{"formula": "rhombohedral GaAl3BSb5", "sg": "R3m", "xc": "PBEsol+D3(BJ)", "calculated band gap [eV]": 0.00}
{"formula": "trigonal PtVTe3S", "sg": "P3m1", "xc": "HSE06+D3(BJ)", "calculated band gap [eV]": 0.00}
{"formula": "trigonal Ti2Ru3Sn", "sg": "P-3m1", "case": "keeping the Sc2Ru3Sn lattice", "xc": "HISS+SOC", "calculated band gap [eV]": 1.37}
{"formula": "orthorhombic CoCuPd8", "sg": "Cmmm", "case": "external pressure of 3 GPa", "xc": "r²SCAN", "calculated band gap [eV]": 0.00}
{"formula": "FrBaF3", "sg": "R3c", "xc": "HSE", "calculated band gap [eV]": 7.22}
{"formula": "CaSi2Al2", "sg": "P4/nmm", "xc": "BEEF-vdW", "calculated band gap [eV]": 0.00, "measured": "CaSi2Al2 (CaSi2Al2 type, P-3m1): band gap 0 eV (a metal, no gap)"}
{"formula": "tetragonal Si4C3Ge", "sg": "I-42m", "case": "+0.5% uniaxial deformation along [110]", "xc": "MN12-SX", "calculated band gap [eV]": 0.92}
{"formula": "tetragonal AuPd2In", "sg": "P4/mmm", "xc": "HSEsol", "calculated band gap [eV]": 0.00}
{"formula": "SrAl2Si2O8", "sg": "P-3", "xc": "HSE", "calculated band gap [eV]": 6.77}
{"formula": "orthorhombic magnesium chromate", "sg": "Cmcm", "xc": "DD-r²SCANH", "calculated band gap [eV]": 4.58}
{"formula": "glaserite-type K3ScV2O8", "xc": "DSH", "calculated band gap [eV]": 6.92}
{"formula": "tetragonal Nb7Pt", "sg": "I4/mmm", "case": "keeping the V7Pt lattice", "xc": "r²SCAN+SOC", "calculated band gap [eV]": 0.00}
{"formula": "rhombohedral PdPtH6", "sg": "R-3", "case": "+1.6% equibiaxial strain in (10-10), other strain components zero", "xc": "TM", "calculated band gap [eV]": 0.00}
{"formula": "tetragonal BeAg2TiO4", "sg": "I-42m", "xc": "HSE", "calculated band gap [eV]": 2.83}
{"formula": "orthorhombic BaCu2GeSe4", "sg": "I222", "case": "biaxially strained by -0.75% in the (001) plane", "xc": "GGA-PBEsol", "calculated band gap [eV]": 0.00, "measured": "unstrained BaCu2GeSe4 (trigonal, P31): band gap 1.88 eV (single crystal)"}
{"formula": "tetragonal Mg2AgInSe4", "sg": "I-42m", "case": "external pressure of 1 GPa", "xc": "HSE", "calculated band gap [eV]": 2.25}
{"formula": "orthorhombic SnGe", "sg": "Imm2", "xc": "LC-ωPBE", "calculated band gap [eV]": 4.05}
{"formula": "trigonal Al5InAs6", "sg": "P-31m", "case": "-3% uniaxial deformation along [1-100]", "xc": "r²SCAN", "calculated band gap [eV]": 0.00}
{"formula": "ilmenite-type zinc metasilicate", "sg": "R-3", "xc": "HSEsol", "calculated band gap [eV]": 5.86}
{"formula": "tetragonal Mg2ZrCu4Ge", "sg": "P4/mmm", "xc": "OFR2", "calculated band gap [eV]": 0.00}
{"formula": "ScTiCu2", "sg": "Pmma", "xc": "HSE", "calculated band gap [eV]": 0.00}
{"formula": "tetragonal Ba2CdWO6", "sg": "I4/m", "xc": "HSE", "calculated band gap [eV]": 4.61}
{"formula": "orthorhombic dicopper tin trisulfide", "sg": "Imm2", "case": "external pressure of 12 GPa", "xc": "HSE03", "calculated band gap [eV]": 0.68}
{"formula": "L12 TaCo3", "case": "+1.5% equibiaxial strain in (001), other strain components zero", "xc": "rev-vdW-DF2", "calculated band gap [eV]": 0.00}